Calculations on a Ga atom (neighbours O at 1.78, 1.86, 1.87 and 1.89 Å; nearest metal Ga at 3.14 Å; 6.7 Å from the defect) at an O vacancy holding one H (charge 0; as H on metal; the missing O was bonded to 3 Ga; nearest metals Ga at 1.7 Å, Ga at 1.8 Å, Ga at 2.4 Å, Ga at 3.0 Å and Ga at 3.2 Å) in amorphous Ga2O3 with HSE06 on r2SCAN geometries (remark: not checked against measurements; a learned potential made the glass; this method's Ga and In couplings were 30 to 70% too small in two measured radicals; the isotropic part lacks core polarization; this form is never the stable one in HSE06) yield an isotropic component of the ⁶⁹Ga hyperfine coupling tensor of 30.0 MHz, a smallest-magnitude principal component of the ⁶⁹Ga HFC tensor of 26.5 MHz, a ⁶⁹Ga HFC tensor principal value of intermediate magnitude of 27.0 MHz and a principal ⁶⁹Ga HFCC (largest in magnitude) of 36.5 MHz. With HSE06 on r2SCAN geometries, we obtain for a Ga atom (neighbours O at 1.82, 1.86, 1.87 and 1.87 Å; nearest metal Ga at 2.85 Å; 4.71 Å from the defect) at an O vacancy (charge +1; the missing O was bonded to 1 In, 1 Ga and 1 Zn; nearest metals Zn at 1.9 Å, In at 2.1 Å, Ga at 2.1 Å, Ga at 3.1 Å and Zn at 3.7 Å) in amorphous InGaZnO4 of low density (4.75 g/cm³) (remark: not checked against measurements; a learned potential made the glass; this method's Ga and In couplings were 30 to 70% too small in two measured radicals; the isotropic part lacks core polarization; this form is never the stable one in HSE06) an isotropic component of the ⁶⁹Ga hyperfine coupling tensor of 40.7 MHz, a smallest-magnitude principal component of the ⁶⁹Ga HFC tensor of 37.3 MHz, a ⁶⁹Ga HFC tensor principal value of intermediate magnitude of 37.6 MHz and a principal ⁶⁹Ga HFCC (largest in magnitude) of 47.2 MHz. With r²SCAN, we obtain for a Ga atom (neighbours O at 1.87, 1.89, 1.89 and 1.96 Å; H at 1.74 Å; nearest metal Ga at 2.87 Å; 1.74 Å from the defect) at an O vacancy holding one H (charge 0; as H on metal; the missing O was bonded to 3 Ga; nearest metals Ga at 1.6 Å, Ga at 1.8 Å, Ga at 2.3 Å, Ga at 3.4 Å and Ga at 3.5 Å) in amorphous Ga-Zn-O with Ga:Zn = 5:1 (remark: not checked against measurements; a learned potential made the glass; this method's Ga and In couplings were 30 to 70% too small in two measured radicals; the isotropic part lacks core polarization; this form is never the stable one in HSE06) an isotropic component of the ⁶⁹Ga hyperfine coupling tensor of 207 MHz, a smallest-magnitude principal component of the ⁶⁹Ga HFC tensor of 196 MHz, a ⁶⁹Ga HFC tensor principal value of intermediate magnitude of 197 MHz and a principal ⁶⁹Ga HFCC (largest in magnitude) of 228 MHz. Calculations on a Ga atom (neighbours O at 1.90, 1.91, 1.99, 2.00 and 2.07 Å; nearest metal Ga at 3.05 Å; 4.89 Å from the defect) at an O vacancy (charge +1; the missing O was bonded to 3 Ga; nearest metals Ga at 1.2 Å, Ga at 1.8 Å, Ga at 3.3 Å, Ga at 3.6 Å and Ga at 3.6 Å) in amorphous In-Ga-O with In:Ga = 1:5 with LAK on r2SCAN geometries (remark: not checked against measurements; a learned potential made the glass; the isotropic part lacks core polarization; this form is never the stable one in HSE06) yield an isotropic component of the ⁶⁹Ga hyperfine coupling tensor of 88.0 MHz, a smallest-magnitude principal component of the ⁶⁹Ga HFC tensor of 86.0 MHz, a ⁶⁹Ga HFC tensor principal value of intermediate magnitude of 86.0 MHz and a principal ⁶⁹Ga HFCC (largest in magnitude) of 93.0 MHz.